Calculated properties

Crystal & Symmetry & System & Functional & Remark & Result \\
\hline
ordered Hf$_{0.5}$Zr$_{0.5}$O$_{2}$ & Pc & C substitutional on O next to a W substitutional on Hf (C$_{\mathrm{O}}$–W$_{\mathrm{Hf}}$), chemically ordered alloy, most stable configuration at every charge state & r2SCAN & not checked against measurements & lowest principal elastic dipole moment at charge -2 and E$_{F}$ = E$_{v}$ (positive sign: defect expands the lattice) 3.5 eV; second-largest principal value of the elastic dipole tensor P$_{ij}$ at q = -2 with the Fermi level at the valence band edge (positive sign for expansion) 10.4 eV; largest eigenvalue of the defect force-dipole tensor at charge -2, with the Fermi level at the valence band edge (positive when the defect expands the lattice) 16.6 eV \\
amorphous In-Ga-O with In:Ga = 2:1 & - & O atom (neighbours Ga at 2.03 Å (which has 5 O), In at 2.08 Å (4 O), In at 2.14 Å (6 O); 2.39 Å from the defect) at an O vacancy (charge +2; the missing O was bonded to 4 In; nearest metals In at 2.2 Å, In at 2.4 Å, In at 2.6 Å, In at 2.7 Å and In at 3.5 Å), spectrum broadened by 1 eV, photon energies calibrated using the experimental ZnO peak & r2SCAN with a full core hole & such values missed their lab check; a learned potential made the glass & leading-edge position of the O K-edge XAS at σ$_{abs}$ = 0.25 Mb 530.87 eV; center of mass of the O K-edge XAS spectrum between 528 and 548 eV 538.67 eV; oxygen K-edge absorption peak energy (1st of 4 peaks) 532.1 eV; energy of the 2nd of 4 peaks in the O K-edge XANES 534.3 eV; E$_{peak}$ (O K-edge absorption, peak 3 of 4) 541.0 eV; energy of the 4th of 4 peaks in the oxygen K-edge X-ray absorption spectrum 544.0 eV \\
the reaction CH3CH2OH* → CH3CHOH* + H* on Rh(111) precovered with 1.3 hfac per nm² & - & 1.57 nm² cell, hfac: hexafluoroacetylacetonate & r2SCAN+rVV10//rev-vdW-DF2 & the same calculation in rev-vdW-DF2 missed its lab check on clean surfaces' barriers; the slab's lower magnetic state isn't used; the clean surface's cell may differ in width & coverage-induced shift of the transition-state energy from its clean-surface value, both relative to the gas phase -0.39 eV \\
crystalline germanium (Fd-3m) doped to 1.4×10²¹ cm⁻³ with substitutional zinc (3.12 atomic percent) & - & neutral dopants in a periodic supercell, undoped r2SCAN lattice parameters, without SOC, CBM taken at L & TASK on r2SCAN geometries & not checked against measurements & energy of the lowest split conduction-band-edge level in the doped crystal relative to the undoped edge 0.121 eV; unfolded spectral weight of the lowest component of the split conduction band minimum 73 %; change in energy on doping of the second-lowest level arising from the conduction band edge splitting 0.473 eV; spectral weight of the second-lowest level formed by splitting of the conduction band edge E$_{c}$ 19 % \\
gas-phase dissociative ionization e⁻ + BMe2(NiPr2) → BMe2 + NiPr2⁺ (rearranged) + 2 e⁻ & - & - & r2SCAN-D4//ωB97X-D3(BJ) & not checked against measurements & thermochemical onset at 0 K 9.42 eV \\
hydroxylated α-Al$_{2}$O$_{3}$(0001) slab carrying 15.3 bridging OH groups per square nanometer of surface & - & Al atom (in CH2Al; bonded to C, and to 3 O of the surface) of the adsorbed product of the step O-AlMe2* → O-Al(CH2)* + CH4 (earlier: AlMe3 monomer binds at O-H and loses Me as CH4), θ = 0.73 nm⁻² & PBEsol ΔSCF on r2SCAN+rVV10 geometries & its lab check passed, but had no case like this; the product may have lower forms & Al 2p3/2 CLS relative to the substrate component -0.69 eV \\
amorphous In-Zn-O with In:Zn = 1:2 & - & O atom (bonded to 1 In and 3 Zn at 1.90 to 2.20 Å), sample 5, generated by quenching, no defect introduced & LAK on r2SCAN geometries & such values missed their lab check; a learned potential made the glass; the sign means little, as η is near 1 & ¹⁷O QCC (C_Q) -1.73 MHz \\
tin-doped HfO$_{2}$, antipolar orthorhombic phase (Pbca), dopant concentration 6.25% of cation sites & - & on a (111) polar-phase template at -2% epitaxial strain, in its own energetically favored orientation, one Hf$_{30}$Sn$_{2}$O$_{64}$ quasirandom configuration & r2SCAN+rVV10 & - & Bader charge of Sn (average) 2.62 e; Bader charge of Hf (average) 2.73 e; Bader charge of O (average) -1.36 e \\
one Cs atom on free-standing monolayer 1H-WSe2 with a vacancy of one W and all its six Se neighbours & - & - & r2SCAN+rVV10 & this method missed its lab check; the empty opening is metastable & adsorption energy at the most stable site, relative to the isolated atom (positive = bound) 3.73 eV; transition-state energy relative to the isolated atom, for passage through the sheet -2.41 eV; most favourable site energy per Cs atom relative to bulk Cs -2.95 eV; formation energy of the pass-through transition state, referenced to bulk Cs -1.63 eV; energy of the lowest-energy site referenced to the adatom on the pristine sheet -2.26 eV; relative energy of the pass-through transition state (zero: adatom on pristine sheet) -0.95 eV \\
Aurivillius-phase SBT & Cmc2$_{1}$ & interstitial K (K$_{\mathrm{i}}$) & r2SCAN & - & Bader charge on K for defect charge state q = +1 0.78 e \\
bare Al(111) & - & ordered monolayer of the sulfonic acid C4H10O3S (R-SO3H → RSO3* + ½ H2, R = butyl), 4.84 molecules per nm², 1 per cell & optB88-vdW on rev-vdW-DF2 geometries & not checked against measurements; noisy by about 0.05 eV & work function of the unfunctionalized surface 4.26 eV \\
monoclinic HfO2 & P21/c & Nb on Hf's site next to Si on Hf's site, charge +1, atom: Nb with 7 O at 1.94 to 2.25 Å, part of the defect & HSE06 ΔSCF on r2SCAN geometries & such values missed their lab check, which had only other elements & Nb 3d BE shift referenced to the niobium-on-hafnium defect with charge +1 -0.38 eV \\
amorphous InGaZnO$_{4}$ surface at a coverage of 6.9 OH per nm² & - & surface O atom (bonded to Ga and Zn, and to Hf of the adsorbate; 0.7 Å below the adsorbate-free surface's top heavy atom) beside the adsorbed product of the step O-Hf(NEtMe)3* + H2O → O-Hf(NEtMe)2(OH)* + HNEtMe (earlier: Hf(NEtMe)4 binds at O-H and loses NEtMe as HNEtMe), θ = 0.86 nm⁻² & PBEsol ΔSCF on r2SCAN+rVV10 geometries & its lab check passed, but had no case like this; one small patch, and a learned potential made the glass; the surface is metastable, as it has a lower form; the product may have lower forms & BE(O 1s) relative to E$_{vac}$ of the surface prior to adsorption (single-line experimental calibration) 535.10 eV; O 1s CLS relative to the substrate component 0.45 eV \\
ordered In$_{0.75}$Al$_{0.25}$As & P-43m & Sr substitutional on In (Sr$_{\mathrm{In}}$), ordered alloy & r2SCAN+rVV10 with HSE06 band edges + a polaron self-interaction correction & spin-orbit coupling matters here, and is left out; may be too deep; this method missed its lab check & (0/-) CTL above the VBM 0.39 eV; (0/-) CTL below the CBM 0.65 eV \\
InF$_{3}$ (01-12) & - & reaction In* + 3 F* + 3 Hdmae(g) → In vacancy + In(dmae)3(g) + 3 HF(g) (dmae = 2-dimethylaminoethoxide) at a top In atom (originally bonded to 6 F), 1.17 nm² surface cell & HSE06-D3(BJ)//r2SCAN+rVV10 & r2SCAN+rVV10 missed its lab check on which materials etch & ΔE$_{rxn}$ per atom removed (overall reaction) 4.07 eV \\
reaction Cu(P(CH3)3)(acac)* → Cu(acac)* + P(CH3)3* on Al-terminated θ-CuAl2(001) precovered with 15.9 Al per nm² & - & 1.83 nm² cell, acac: acetylacetonate & optB88-vdW//rev-vdW-DF2 & the same calculation in rev-vdW-DF2 missed its lab check on clean surfaces' barriers; the clean surface was searched harder than the layer; it binds differently on the clean surface; the clean surface's value is doubtful & coverage-induced shift of the transition-state energy from its clean-surface value, both relative to the gas phase 0.79 eV \\
polar orthorhombic (Pca21) ZrO$_{2}$ with N on 1.56% of the anion sites and Cl on 1.56% of the anion sites & - & zero stress, Zr$_{32}$O$_{62}$NCl supercell, lowest-energy unconstrained polarization switching path found for 32 formula units & r2SCAN & not checked against measurements & polarization reversal barrier 40.9 meV per formula unit \\
Sr adatom on free-standing 1H-MoS$_{2}$ monolayer with a θ = 21.8° 5-7 tilt GB featuring Mo-Mo bonds & - & - & HSE06+rVV10 on r2SCAN+rVV10 geometries & the same calculation in r2SCAN+rVV10 missed its lab check & adsorption energy at the most stable site, relative to the isolated atom (positive = bound) 5.14 eV; transition-state energy relative to the isolated atom, for passage through the sheet 1.77 eV; energy of the lowest-energy site referenced to the adatom on the pristine sheet -3.57 eV; relative energy of the pass-through transition state (zero: adatom on pristine sheet) 3.35 eV \\
β-Si$_{3}$N$_{4}$(10-10) with 4.5 NH$_{2}$/nm² and 4.5 NH/nm² & - & band of the antisymmetric N-H stretch of hydrogen-bonded NH2 bonded to Si (2 modes per cell) at the reacting site before the step N-H* + SiMe3(NMe2) → N-SiMe3* + HNMe2, cell area 1.3 nm² & PBEsol & not checked against measurements & IR intensity per cell from the dynamic dipole normal to the surface 1.0 km/mol \\
the reaction RuF5* → RuF4* + F* on Ru(0001) precovered with 15.7 Zn per nm² & - & 1.02 nm² cell & rev-vdW-DF2 & this method missed its lab check on clean surfaces' barriers; an adsorbed state may be short-lived; it may split as it lands & activation energy from the adsorbed reactant 0.18 eV \\
(0001)-oriented AlN with three-quarters of a monolayer of fluorine atoms, referenced to the topmost aluminum layer & - & surface Al atom (bonded to 3 N and F; 1.8 Å below the adsorbate-free surface's top heavy atom) beside reacted SiH2Cl2 (split into ClH2Si (on Al and F) and Cl (on Al)), θ = 1.00 nm⁻² & PBEsol ΔSCF on r2SCAN+rVV10 geometries & its lab check passed, but had no case like this; the slab has an unscreened polarization field; the slab's own field lowers the top's lines by roughly 0.55 eV against the substrate's; its calibration, in a metal, may not carry over; other products may be lower & BE(Al 2p3/2) relative to E$_{vac}$ of the surface prior to adsorption (single-line experimental calibration) 80.69 eV \\
zirconium disilicide (ZrSi$_{2}$) & Cmcm & K diffusion via vacancies, replacing Si, paired with a vacancy on the Si sublattice, axis lengths c < a < b & r2SCAN & this method missed its lab check & extrinsic diffusion activation energy (fixed vacancy concentration) 0.87 eV \\
ordered Mg$_{0.125}$Zn$_{0.875}$Se & F-43m & interstitial P (P$_{\mathrm{i}}$), ordered alloy & r2SCAN with HSE06 band edges & a lower state may be missing; the host's gap may be too narrow & (+/0) CTL above the VBM 1.26 eV; (+/0) CTL below the CBM 1.24 eV; (0/-) CTL above the VBM 1.68 eV; (0/-) CTL below the CBM 0.81 eV \\
tetragonal (P42/nmc) Hf0.5Zr0.5O2 with Ba on 3.12% of the cation sites and compensating vacancies on 1.56% of the O sites & - & clamped to the polar phase's (111) plane at -2% biaxial strain, in its own lowest orientation, one quasi-random Zr16Hf15BaO63 cell & HSE06 on r2SCAN+rVV10 geometries & the same calculation in r2SCAN+rVV10 missed its lab check; the tetragonal cell is distorted, and is tetragonal only on average & energy relative to the polar o-phase (Pca2_1) film 3.5 meV per formula unit \\